Calculations on the reaction O-H* + HfCl4 → O-HfCl3* + HCl at a full inhibitor layer of pyridine (bound by pyridine → C5H4N* + H*; 2.0 per nm²) on amorphous MoO3 with 4.1 OH/nm² (model of the native oxide on Mo) (cell footprint 1.46 nm², gas pressure set to 10 Pa) with transition-state theory on HSE06-D3(BJ)//r2SCAN+rVV10 (remark: not checked against measurements; from a constrained structure, not a true saddle; its electronic state is in doubt; one patch of a glass that a learned potential made; with estimated vibrations) yield a Arrhenius activation energy of the reaction from the adsorbed state (250 °C) of 1.19 eV and a log10 of the rate constant of the reaction from the adsorbed state in s⁻¹ (250 °C) of 1.6. Calculations on the reaction F* + MoOCl4 → Cl* + MoOFCl3 on a-SiO2 (F coverage: 4.1 nm⁻²) (cell footprint 1.45 nm², gas pressure set to 10 Pa) with transition-state theory on r2SCAN+rVV10 (remark: this method missed its lab check on sticking probabilities; a higher saddle may lie on the way; one patch of a glass that a learned potential made; the slab has a lower form) yield a Arrhenius activation energy of the reaction from the adsorbed state (250 °C) of 1.26 eV, a log10 of the prefactor of the reaction from the adsorbed state in s⁻¹ (250 °C) of 12.1, a log10 of the rate constant of the reaction from the adsorbed state in s⁻¹ (250 °C) of -0.1, a log10 of the reverse rate constant in s⁻¹ (250 °C) of 6.5 and a log10 of the reaction probability per collision (250 °C) of -11.4. Calculations on the reaction Ru(EtCp)2 → C14H17Ru* + H* (by C-H scission; Ru(EtCp)2 = bis(ethylcyclopentadienyl)ruthenium) on H-terminated Co(0001) with one H atom in every fcc hollow (cell footprint 0.84 nm², gas pressure set to 10 Pa) with transition-state theory on optB88-vdW//r2SCAN+rVV10 (remark: r2SCAN+rVV10 missed its lab check on sticking probabilities; another reaction may be faster; crowded by its periodic images) yield a Arrhenius activation energy of the reaction from the adsorbed state (250 °C) of 2.02 eV, a log10 of the rate constant of the reaction from the adsorbed state in s⁻¹ (250 °C) of -6.8, a log10 of the reverse rate constant in s⁻¹ (250 °C) of 12.9 and a log10 of the reaction probability per collision (250 °C) of -13.6. Calculations on the reaction O-H* + HfCp(OMe)3 → O-Hf(C5H5)(OMe)2* + MeOH (HfCp(OMe)3 = (cyclopentadienyl)trimethoxohafnium) at a full inhibitor layer of acetic acid (bound by AcOH + OH* → C2H3O2* + H2O; 6.7 per nm²), less one molecule per cell, on OH-terminated amorphous HfO2 (6.7 OH nm⁻²) (cell footprint 1.19 nm², gas pressure set to 10 Pa) with transition-state theory on r2SCAN+rVV10 (remark: not checked against measurements; a spectator ligand has slipped on or left its metal; an unconfirmed saddle; one patch of a glass that a learned potential made; other bonds change too; with estimated vibrations) yield a Arrhenius activation energy of the reaction from the adsorbed state (250 °C) of 0.50 eV, a log10 of the prefactor of the reaction from the adsorbed state in s⁻¹ (250 °C) of 7.0, a log10 of the rate constant of the reaction from the adsorbed state in s⁻¹ (250 °C) of 2.3, a log10 of the reverse rate constant in s⁻¹ (250 °C) of 9.0 and a log10 of the reaction probability per collision (250 °C) of -8.4.